GW (G0W0@r²SCAN) predicts that Ba3ZnP2O [P4/mmm, No. 123] (P = 1.5 GPa) has a computed min. direct gap of 1.330 eV.